{"compound": "Cu-Be-Zn compound Cu2BeZn", "space_group": "P4/mmm", "method": "DFT-r2SCAN", "net magnetic moment μ [Bohr magnetons per atom]": 0.00}
{"compound": "K4Zr3Se14", "space_group": "C2/c", "method": "r2SCAN+rVV10", "net magnetic moment μ [Bohr magnetons per atom]": 0.00}
{"compound": "KCaI3 (potassium calcium iodide)", "space_group": "Pnma", "method": "r2SCAN+rVV10", "net magnetic moment μ [Bohr magnetons per atom]": 0.00}
{"compound": "PaON", "space_group": "F-43m", "method": "DFT-r2SCAN", "net magnetic moment μ [Bohr magnetons per atom]": 0.00}
{"compound": "Sr-Cd compound SrCd5", "space_group": "P6/mmm", "method": "DFT-r2SCAN", "net magnetic moment μ [Bohr magnetons per atom]": 0.00}
{"compound": "AgTaO3", "space_group": "C2/c", "method": "DFT-r2SCAN", "net magnetic moment μ [Bohr magnetons per atom]": 0.00}
{"compound": "Na2AgBiBr6", "space_group": "R3", "method": "r2SCAN+rVV10", "net magnetic moment μ [Bohr magnetons per atom]": 0.00}
{"compound": "Rh4InAs3", "space_group": "Imm2", "method": "DFT-r2SCAN", "net magnetic moment μ [Bohr magnetons per atom]": 0.00}
{"compound": "radium barium silicide RaBaSi", "space_group": "Pnma", "method": "DFT-HSE06", "net magnetic moment μ [Bohr magnetons per atom]": 0.00}
{"compound": "WZnSrBaO6", "space_group": "F-43m", "method": "r2SCAN+rVV10", "net magnetic moment μ [Bohr magnetons per atom]": 0.00}
{"compound": "cesium tin chloride Cs2SnCl4", "space_group": "Aea2", "method": "r2SCAN+rVV10", "net magnetic moment μ [Bohr magnetons per atom]": 0.00}
{"compound": "RbNaTa2O6", "space_group": "C2/m", "method": "DFT-r2SCAN", "net magnetic moment μ [Bohr magnetons per atom]": 0.00}
{"compound": "InSbF6", "space_group": "R-3", "method": "DFT-r2SCAN", "net magnetic moment μ [Bohr magnetons per atom]": 0.00}
{"compound": "rubidium indium phosphide Rb3In2P3", "space_group": "P-62m", "method": "r2SCAN+rVV10", "net magnetic moment μ [Bohr magnetons per atom]": 0.00}
{"compound": "Hg(IO3)2 (mercuric iodate)", "space_group": "P2_1/c", "method": "r2SCAN+D4", "net magnetic moment μ [Bohr magnetons per atom]": 0.00}
{"compound": "SrSi2B2O8", "space_group": "P-3", "method": "DFT-r2SCAN", "net magnetic moment μ [Bohr magnetons per atom]": 0.00}
{"compound": "AlAsO4 (aluminum arsenate)", "space_group": "Cmcm", "method": "DFT-HSE06", "net magnetic moment μ [Bohr magnetons per atom]": 0.00}
{"compound": "Lu-Al compound Lu3Al", "space_group": "Pm-3m", "method": "DFT-r2SCAN", "net magnetic moment μ [Bohr magnetons per atom]": 0.00}
{"compound": "mercury niobium sulfide HgNbS2", "space_group": "P-6m2", "method": "DFT-r2SCAN", "net magnetic moment μ [Bohr magnetons per atom]": 0.00}
{"compound": "SnRb3P3S8", "space_group": "Cmcm", "method": "DFT-r2SCAN", "net magnetic moment μ [Bohr magnetons per atom]": 0.00}
{"compound": "ScC (scandium monocarbide)", "space_group": "C2/m", "method": "DFT-r2SCAN", "net magnetic moment μ [Bohr magnetons per atom]": 0.00}
{"compound": "LiGa(CN2)2", "space_group": "C222", "method": "rev-vdW-DF2", "net magnetic moment μ [Bohr magnetons per atom]": 0.00}
{"compound": "In2C3N6", "space_group": "C2/m", "method": "DFT-r2SCAN", "net magnetic moment μ [Bohr magnetons per atom]": 0.00}
{"compound": "palladium zirconium chloride PdZrCl6", "space_group": "P-1", "method": "HSE06+D3", "net magnetic moment μ [Bohr magnetons per atom]": 0.00}
{"compound": "cobalt beryllium arsenide CoBe2As", "space_group": "P4/nmm", "method": "DFT-r2SCAN", "remark": "the magnetic order is undecided", "net magnetic moment μ [Bohr magnetons per atom]": 0.00}
{"compound": "Y2MoO12Se3", "space_group": "P-1", "method": "DFT-r2SCAN", "net magnetic moment μ [Bohr magnetons per atom]": 0.00}
{"compound": "Cu3ZrSe4", "space_group": "P-43m", "method": "DFT-PBEsol", "net magnetic moment μ [Bohr magnetons per atom]": 0.00}
{"compound": "AgAlSeS", "space_group": "P3m1", "method": "DFT-r2SCAN", "net magnetic moment μ [Bohr magnetons per atom]": 0.00}
{"compound": "RbNa2TaS4", "space_group": "I-42m", "method": "DFT-r2SCAN", "net magnetic moment μ [Bohr magnetons per atom]": 0.00}
{"compound": "scandium tantalum carbide ScTaC2", "space_group": "C2/m", "method": "DFT-r2SCAN", "net magnetic moment μ [Bohr magnetons per atom]": 0.00}
{"compound": "CsBr4Cl", "space_group": "P2_1/m", "method": "r2SCAN+rVV10", "net magnetic moment μ [Bohr magnetons per atom]": 0.00}
{"compound": "Li4FeSb2", "space_group": "P4122", "method": "DFT-r2SCAN", "net magnetic moment μ [Bohr magnetons per atom]": 0.00}